Simulation summary

* amorphous In-Ga-Zn-O (In:Ga:Zn = 3:2:1), non-defective: LAK on r2SCAN geometries (remark: such values missed their lab check, which had only other elements; a learned potential made the glass) ¹¹⁵In C_Q magnitude averaged over sites and over 8 quenched models 203 MHz, smallest site-averaged ¹¹⁵In C_Q magnitude among 8 quenched models 186 MHz, maximum over 8 quenched structures of the average absolute quadrupolar coupling C_Q for ¹¹⁵In 219 MHz, 1σ configurational spread of the mean ¹¹⁵In quadrupole coupling magnitude C_Q among 8 quenched configurations 13 MHz
* amorphous In-Zn oxide (In:Zn = 5:1), 60 In atoms, defect-free, quenched sample 3: r2SCAN with semicore states (remark: such values missed their lab check, which had only other elements; a learned potential made the glass) overall mean magnitude of the ¹¹⁵In NMR quadrupolar coupling C_Q 226 MHz, ⟨abs(C_Q)⟩ of ¹¹⁵In over the 28 sites with 5 In–O bonds each 232 MHz, ⟨abs(C_Q)⟩ of ¹¹⁵In over the 30 sites with 6 In–O bonds each 217 MHz
* amorphous In-Ga-O with In:Ga = 1:5, 12 In atoms, defect-free, melt-quenched sample 6: r2SCAN with semicore states (remark: such values missed their lab check, which had only other elements; a learned potential made the glass) overall mean magnitude of the ¹¹⁵In NMR quadrupolar coupling C_Q 227 MHz, ⟨abs(C_Q)⟩ of ¹¹⁵In over the 5 sites with 5 In–O bonds each 265 MHz, ⟨abs(C_Q)⟩ of ¹¹⁵In over the 7 sites with 6 In–O bonds each 201 MHz
* amorphous In-Zn-O with In:Zn = 2:1, 48 In atoms, defect-free, melt-quenched sample 8: LAK on r2SCAN geometries (remark: such values missed their lab check, which had only other elements; a learned potential made the glass) overall mean magnitude of the ¹¹⁵In NMR quadrupolar coupling C_Q 195 MHz, ⟨abs(C_Q)⟩ of ¹¹⁵In over the 3 sites with 4 In–O bonds each 262 MHz, ⟨abs(C_Q)⟩ of ¹¹⁵In over the 22 sites with 5 In–O bonds each 209 MHz, ⟨abs(C_Q)⟩ of ¹¹⁵In over the 23 sites with 6 In–O bonds each 172 MHz
* amorphous In-Ga-Zn-O (In:Ga:Zn = 1:3:6), non-defective: HSE06 on r2SCAN geometries (remark: such values missed their lab check, which had only other elements; a learned potential made the glass) ¹¹⁵In C_Q magnitude averaged over sites and over 8 quenched models 219 MHz, smallest site-averaged ¹¹⁵In C_Q magnitude among 8 quenched models 189 MHz, maximum over 8 quenched structures of the average absolute quadrupolar coupling C_Q for ¹¹⁵In 278 MHz, 1σ configurational spread of the mean ¹¹⁵In quadrupole coupling magnitude C_Q among 8 quenched configurations 33 MHz
* amorphous In-Zn-O with In:Zn = 1:3, non-defective: r2SCAN with semicore states (remark: such values missed their lab check, which had only other elements; a learned potential made the glass) ¹¹⁵In C_Q magnitude averaged over sites and over 7 quenched models 206 MHz, smallest site-averaged ¹¹⁵In C_Q magnitude among 7 quenched models 193 MHz, maximum over 7 quenched structures of the average absolute quadrupolar coupling C_Q for ¹¹⁵In 220 MHz, 1σ configurational spread of the mean ¹¹⁵In quadrupole coupling magnitude C_Q among 7 quenched configurations 9 MHz
* amorphous In-Ga-Zn-O (In:Ga:Zn = 1:4:1), 12 In atoms, defect-free, melt-quenched sample 5: LAK on r2SCAN geometries (remark: such values missed their lab check, which had only other elements; a learned potential made the glass) overall mean magnitude of the ¹¹⁵In NMR quadrupolar coupling C_Q 224 MHz, ⟨abs(C_Q)⟩ of ¹¹⁵In over the 7 sites with 5 In–O bonds each 251 MHz, ⟨abs(C_Q)⟩ of ¹¹⁵In over the 4 sites with 6 In–O bonds each 186 MHz
* amorphous In-Zn-O with In:Zn = 1:2, 24 In atoms, defect-free, melt-quenched sample 6: LAK on r2SCAN geometries (remark: such values missed their lab check, which had only other elements; a learned potential made the glass) overall mean magnitude of the ¹¹⁵In NMR quadrupolar coupling C_Q 201 MHz, ⟨abs(C_Q)⟩ of ¹¹⁵In over the 15 sites with 5 In–O bonds each 212 MHz, ⟨abs(C_Q)⟩ of ¹¹⁵In over the 9 sites with 6 In–O bonds each 183 MHz